## interstitial nitrogen at the coincidence boundary between RuAl(110) and the Ta-terminated (0001) surface of WC-type TaN, areal solute density 1/1.51 nm⁻², commensurate 6:10 surface cells, θ = 24.7°, ε(TaN) = 1.6%, -0.5%
RPBE results
remark: not checked against measurements; an idealized interface, with no sites tried inside the TaN
lowest segregation energy relative to an interstitial site in bulk RuAl (negative = favored): -1.52 eV

## Σ5 (210)[001] symmetric tilt grain boundary in CsCl-type RuAl containing interstitial C, 1 solute atom per 1.19 nm²
RPBE results
remark: not checked against measurements
lowest segregation energy relative to an interstitial site in bulk RuAl (negative = favored): -0.63 eV

## interstitial B at the coincidence interface of RuAl(110) with Si-terminated 3C-SiC(111), one solute atom per 1.64 nm², matched at 13:20 surface cells, rotated by 16.1°, SiC strained by 0.8% and -1.3%
DFT (PBEsol) results
remark: not checked against measurements; an idealized interface, with no sites tried inside the SiC
lowest segregation energy relative to an interstitial site in bulk RuAl (negative = favored): -1.52 eV

## interstitial N at the metastable form of the coincidence interface of RuAl(110) with O-terminated α-quartz SiO2(0001), one solute atom per 1.26 nm², matched at 10:6 surface cells, rotated by 0°, SiO2 strained by 1.1% and -1%
RPBE results
remark: not checked against measurements; an idealized interface, with no sites tried inside the SiO2; the partner has distorted; the clean interface may be only metastable; the host has moments that may be an artifact; the interface was relaxed in a higher electronic state
lowest segregation energy relative to an interstitial site in bulk RuAl (negative = favored): -1.78 eV